Tm (thulium) (space group Fm-3m, No. 225), (001) face, t_film = 7.5 Å by r²SCAN → net magnetization 1.54 μB per atom
FeIr2Rh (space group I-4m2, No. 119), (100) face, t_film = 7.5 Å by optB88-vdW → net magnetization 0.85 μB per atom
Ni5Ge (space group C2/m, No. 12) by r²SCAN → net magnetization 0.28 μB per atom
V6Fe7 (space group R-3m, No. 166), (10-11) face, t_film = 7.8 Å by GGA-PBEsol (remark: doubtful) → net magnetization 0.36 μB per atom
RuCo2Ag (space group P3m1, No. 156) by rev-vdW-DF2 → net magnetization 0.74 μB per atom
MnPdS2 (space group R-3m, No. 166), (10-10) face, t_film = 4.5 Å by HISS → net magnetization 0.97 μB per atom
VCrMnGe (space group F-43m, No. 216), (110) face, t_film = 6.1 Å by r2SCAN+rVV10 (remark: doubtful) → net magnetization 0.98 μB per atom
Pd2NiAu (space group P4/mmm, No. 123) by HSE12 → net magnetization 0.44 μB per atom